Simulation summary

Crystal, System, Method, Remark, Stable charge across the gap of amorphous In3GaZn2O8 [e]
interstitial H near the interface of amorphous Al2O3 on amorphous In3GaZn2O8, "5.3 Å into the amorphous In3GaZn2O8 from interface 1, bonded to 1 O at charge +1, bonded to 1 In + 1 Zn at charge -1", DFT-r2SCAN, one site in one model; shallow levels aren't counted, 1
hydrogen interstitial close to the amorphous HfO₂/amorphous In₃GaZn₂O₈ interface, "1.7 Å into the amorphous HfO2 from interface 1, bonded to 1 O at charge +1, bonded to 1 In + 1 Zn at charge -1", DFT-HSE06, one site in one model; shallow levels aren't counted, 1